Calculated properties

With DD-RSH-CAM, we obtain for In on Cd's site in MgCdSe2 [P3m1] (remark: further charges may be stable) a charge-state transition level (1+/0) referenced to the VBM of 3.05 eV and a charge-state transition level (1+/0) under the CBM of 0.04 eV.

Calculations on F on Te's site in ZnIn2TeSe3 [P1] (in the growth that favours it most) with r2SCAN+rVV10 with HSE06 band edges yield a defect formation enthalpy with the Fermi energy at midgap of 1.22 eV.

Calculations on a F-on-O antisite defect in orthorhombic Mg5B3O9F [Pnma, orthorhombic] (site 8d at 0.01 0.14 0.81) with r2SCAN with HSE06 band edges yield a free-to-bound emission linewidth at 300 K (hole capture in charge state -1) of 1.13 eV.

Calculations on a dilute substitutional B impurity at the Si site in FeB-type TiSi [Pnma, orthorhombic] with r²SCAN (remark: with a chemical potential of -0.59 eV for the replaced atom) yield an enthalpy of solution from the pure element of -0.05 eV.

With r2SCAN+rVV10 with HSE06 band edges, we obtain for a substitutional Sb impurity at the Ge site in triclinic K2GeSe3 [P-1, triclinic] (in the growth that favours it most) a defect formation enthalpy with the Fermi energy at midgap of 0.81 eV.

Calculations on tetragonal GaAuV(100) surface [P4/nmm, tetragonal] (GaAuV-terminated, with GaAuV beneath) with r²SCAN yield a directionally averaged tensile surface stress of 0.9 N/m.

Calculations on a substitutional F impurity at the O site in triclinic CdCON2H4Cl2 [P-1, triclinic] (in equilibrium with the phases into which the crystal would decompose) with r2SCAN+rVV10 with HSE06 band edges yield a defect formation energy at the valence band maximum (q = +1) of -0.83 eV and a defect formation energy at the valence band maximum (q = -1) of 5.13 eV.

Calculations on monoclinic BiSnPd2Ba(001) surface [P21/m, monoclinic] (terminated by a half layer of Ba, with Sn beneath) with r2SCAN+rVV10 yield an electron work function of 2.07 eV.

With r2SCAN+U, we obtain for monoclinic W2BaO6(11-1) surface [C2/m, monoclinic] (terminated by 2 O, with W beneath) a specific surface energy of 0.53 J/m².

With r2SCAN with HSE06 band edges, we obtain for a substitutional P impurity at the Si site in hexagonal CuLa3SiS7 [P63, hexagonal] (in the growth that favours it most) a defect formation energy at the valence band maximum (q = +1) of -1.53 eV and a defect formation energy at the valence band maximum (q = -1) of 2.58 eV.

With HSE06, we obtain for trigonal Mo2ZrO8(0001) surface [P-31c, trigonal] (terminated by 3 O, with 3 Mo beneath, from the bulk band edges) an electron affinity (EA) of 5.38 eV.

Calculations on orthorhombic PtRhSr(101) surface [Imma, orthorhombic] (Sr-terminated, with RhPt2 beneath) with r²SCAN yield an electron work function of 1.79 eV.

With r²SCAN, we obtain for Ir and Sb on each other's sites in tolovkite (IrSbS) [P213] (charge: 0) a ΔE for site exchange of a nearby atom pair of 5.42 eV.

Calculations on a substitutional Al impurity at the Zn site paired with a substitutional In impurity at the Zn site in sphalerite ZnSe with r²SCAN yield an E_rel (lowest found at r = 5.67 Å, q = +2, zero at the nearest pair) of -0.10 eV.

With HSE06, we obtain for tetragonal ZnCd2Hg2Se5(001) surface [I-4m2, tetragonal] (terminated by a half layer of Hg, with Se and Cd beneath, from the bulk band edges) an E_vac − E_VBM of 5.66 eV.

With r²SCAN, we obtain for a random mixed crystal of Mn1.25Ti3.75Ge3 [P63/mcm, hexagonal] a formation enthalpy of -0.60 eV per atom.